Simulation summary

amorphous WO3 slab with a surface OH density of 4.1 per nm², modeling the native oxide on tungsten, tetrakis(ethylmethylamido)hafnium adsorbed, lateral cell area: 1.46 nm² / transition-state theory on r2SCAN+rVV10 (remark: not checked against measurements; one patch of a glass that a learned potential made) / Arrhenius activation energy of molecular desorption at 250 °C 1.75 eV / log10 of the frequency factor for molecular desorption in s⁻¹ at 250 °C 22.0 / log10(k_des/s⁻¹) for molecular desorption at 150 °C 1.1 / log10(k_des/s⁻¹) for molecular desorption at 250 °C 5.1 / log10(k_des/s⁻¹) for molecular desorption at 350 °C 7.8 / log10(k_des/s⁻¹) for molecular desorption at 450 °C 9.7
clean Ru(0001) surface, pentanenitrile adsorbed, lateral cell area: 1.01 nm² / transition-state theory on r2SCAN+rVV10 / Arrhenius activation energy of molecular desorption at 250 °C 2.47 eV / log10 of the frequency factor for molecular desorption in s⁻¹ at 250 °C 18.8 / log10(k_des/s⁻¹) for molecular desorption at 150 °C -10.7 / log10(k_des/s⁻¹) for molecular desorption at 250 °C -5.0 / log10(k_des/s⁻¹) for molecular desorption at 350 °C -1.2 / log10(k_des/s⁻¹) for molecular desorption at 450 °C 1.5
clean Mo(110) surface, MoO2Br2 adsorbed on a full inhibitor layer of acetic acid (bound by AcOH → C2H3O* + O* + ½ H2; 3.9 per nm²), less one molecule per cell,, lateral cell area: 1.54 nm² / transition-state theory on optB88-vdW//r2SCAN+rVV10 (remark: not checked against measurements; with estimated vibrations) / Arrhenius activation energy of molecular desorption at 400 °C 2.68 eV / log10(k_des/s⁻¹) for molecular desorption at 250 °C -7.6 / log10(k_des/s⁻¹) for molecular desorption at 400 °C -1.9 / log10(k_des/s⁻¹) for molecular desorption at 550 °C 1.8
amorphous SiO2 surface bearing 4.1 OH groups per nm², RuO4 adsorbed on a full inhibitor layer of acetic acid (bound by AcOH + OH* → C2H3O2* + H2O; 3.4 per nm²), lateral cell area: 1.45 nm² / transition-state theory on optB88-vdW//r2SCAN+rVV10 (remark: not checked against measurements; one patch of a glass that a learned potential made; the slab has a lower form; with estimated vibrations) / Arrhenius activation energy of molecular desorption at 250 °C 0.51 eV / log10(k_des/s⁻¹) for molecular desorption at 150 °C 9.2 / log10(k_des/s⁻¹) for molecular desorption at 250 °C 10.4 / log10(k_des/s⁻¹) for molecular desorption at 350 °C 11.2
clean Cu(111) surface, (diisopropylamino)silane adsorbed, lateral cell area: 0.88 nm² / transition-state theory on r2SCAN+rVV10 / Arrhenius activation energy of molecular desorption at 250 °C 1.23 eV / log10 of the frequency factor for molecular desorption in s⁻¹ at 250 °C 18.7 / log10(k_des/s⁻¹) for molecular desorption at 150 °C 4.0 / log10(k_des/s⁻¹) for molecular desorption at 250 °C 6.8 / log10(k_des/s⁻¹) for molecular desorption at 350 °C 8.7 / log10(k_des/s⁻¹) for molecular desorption at 450 °C 10.0
a-Si3N4 with 4.3 NH2/nm² and 4.3 NH/nm², TiCl4 adsorbed on a full inhibitor layer of acetylacetone (enol) (bound by Hacac + NH2* → C5H7O2* + NH3; 3.4 per nm²), lateral cell area: 1.16 nm² / transition-state theory on rev-vdW-DF2//r2SCAN+rVV10 (remark: not checked against measurements; one patch of a glass that a learned potential made; the slab has a lower form; with estimated vibrations) / Arrhenius activation energy of molecular desorption at 250 °C 0.80 eV / log10(k_des/s⁻¹) for molecular desorption at 150 °C 7.5 / log10(k_des/s⁻¹) for molecular desorption at 250 °C 9.3 / log10(k_des/s⁻¹) for molecular desorption at 350 °C 10.6
amorphous HfO2 surface bearing 6.7 OH groups per nm², tetrakis(ethylmethylamido)hafnium adsorbed on a full inhibitor layer of trimethoxy(propyl)silane (bound by Si(nPr)(OMe)3 + H* → SiC5H13O2* + CH4O; 2.5 per nm²), less one molecule per cell,, lateral cell area: 1.19 nm² / transition-state theory on r2SCAN+rVV10 (remark: not checked against measurements; crowded by its periodic images; one patch of a glass that a learned potential made; with estimated vibrations) / Arrhenius activation energy of molecular desorption at 250 °C 0.87 eV / log10 of the frequency factor for molecular desorption in s⁻¹ at 250 °C 20.4 / log10(k_des/s⁻¹) for molecular desorption at 150 °C 10.0 / log10(k_des/s⁻¹) for molecular desorption at 250 °C 12.0
TiN (100), bare, MoO2Cl2 adsorbed on a full inhibitor layer of hexamethyldisilazane (bound by SiMe3(NHSiMe3) → Si2C6H18N* + ½ H2; 1.7 per nm²), lateral cell area: 1.78 nm² / transition-state theory on r2SCAN+rVV10 (remark: not checked against measurements; its electronic state is in doubt; with estimated vibrations) / Arrhenius activation energy of molecular desorption at 400 °C 3.62 eV / log10 of the frequency factor for molecular desorption in s⁻¹ at 400 °C 19.1 / log10(k_des/s⁻¹) for molecular desorption at 250 °C -15.8 / log10(k_des/s⁻¹) for molecular desorption at 400 °C -8.0 / log10(k_des/s⁻¹) for molecular desorption at 550 °C -3.1